First-principles data

When the reaction [C2H3O2]* + Mo(NtBu)2(NMe2)2 → NMe2* + [C2H3O2]Mo(NtBu)2(NMe2) (Mo(NtBu)2(NMe2)2 = bis(tert-butylimido)bis(dimethylamido)molybdenum) at a full inhibitor layer of acetic acid (bound by AcOH + OH* → C2H3O2* + H2O; 3.4 per nm²) on amorphous SiO2 surface bearing 4.1 OH groups per nm² (1.45 nm² periodic slab model) is calculated with ωB97M-V//r²SCAN+rVV10 (remark: not checked against measurements; one patch of a glass that a learned potential made; the slab has a lower form), the reaction energy to the adsorbed products, relative to the separated reactants is -0.96 eV and the energy of the separated products relative to the separated reactants is 0.14 eV.
We ran optB88-vdW//rev-vdW-DF2 on the surface reaction MoOCl3(ads) + Si(CH3)3(ads) → MoOCl2(ads) + SiCl(CH3)3(ads) on Mo(110) (remark: this method puts whole depositions too far uphill) and found that its reaction energy with each species adsorbed separately is 1.06 eV.
When scission of surface-bound CC(O)O into surface-bound CO2 and a carbon adatom on Ir(111) is calculated with RPBE//rev-vdW-DF2 (remark: not checked against measurements), the reaction energy with each species adsorbed separately is -0.51 eV.
We ran rev-vdW-DF2//r²SCAN+rVV10 on the reaction [C5H6O2]H* + Hf(OtBu)4 → [C5H6O2]Hf(OtBu)3* + tBuOH (Hf(OtBu)4 = tetrakis(tert-butoxo)hafnium) at a full inhibitor layer of acetylacetone (enol) (bound by Hacac → C5H7O2* + ½ H2; 2.5 per nm²), less one molecule per cell, on bare Ru(0001) (1.57 nm² cell) (remark: not checked against measurements; the separated products may be too high) and found that its energy of the separated products relative to the separated reactants is -0.78 eV.
We ran rev-vdW-DF2 on the reaction Rh(EtCp)(CO)2* + O* → Rh(EtCp)(CO)* + CO2* on Rh(111) (remark: this method puts whole depositions too far uphill) and found that its reaction energy with each species adsorbed separately is 0.40 eV.
When the reaction Ru(EtCp)2 → C14H17Ru* + H* (by C-H scission, on the surface's metal atoms; Ru(EtCp)2 = bis(ethylcyclopentadienyl)ruthenium) at a full inhibitor layer of butanal (bound by butanal → C4H7O* + ½ H2; 5.6 per nm²), less one molecule per cell, on TiN(100) (clean surface) (1.78 nm² periodic slab model) is calculated with optB88-vdW//r²SCAN+rVV10 (remark: not checked against measurements), the reaction energy to the adsorbed products, relative to the separated reactants is 1.42 eV.